When diffusion of the pair of substitutional Cl and a vacancy on Cu sites along the Σ5 (310)[001] symmetric tilt grain boundary in θ-CuAl2 is calculated with RPBE (remark: not checked against measurements; the defect's lowest form includes an antisite, and might come apart), the segregation energy from the same defect in bulk CuAl2 (negative if bound) is -0.80 eV.